Sr6Pb2SO in Fm-3m
functional: DFT-LDA
remark: doubtful: it includes the strain energy of another functional's geometry
mixing enthalpy with respect to Pm-3m Sr3PbO and Pm-3m Sr3PbS: -5.187 meV per atom